Simulation summary

PET-OMat-S (machine-learned potential) run on half-Heusler GdPtBi finished: enthalpy of formation = -1.0 eV per atom
HSE06@PBE run on ordered Mg0.5Zn0.5SiO3 (space group Cm, #8), (1+1) SL finished: calculated bandgap energy = 4.9 eV